transition-state theory on optB88-vdW//r²SCAN+rVV10 (no better than guessing on published processes) predicts that the initial uptake of bis(cyclopentadienyl)ruthenium with no inhibitor on bare Ru(0001) versus α-cristobalite SiO2(101) with 4.9 NH2 per nm² (precursor supplied at 10 Pa) (remark: r2SCAN+rVV10 missed its lab check on sticking probabilities; first steps on ideal surfaces, not a film's selectivity; the slab has a lower form; this approach missed its lab check on selectivity; uptake on Ru(0001) may be too high; uptake on aminated cristobalite may be too high) has a log10 of the uptake rate on Ru(0001) over that on aminated cristobalite (150 °C) of 22.7, a log10 of the uptake rate on Ru(0001) over that on aminated cristobalite (250 °C) of 18.5 and a log10 of the uptake rate on Ru(0001) over that on aminated cristobalite (350 °C) of 16.0.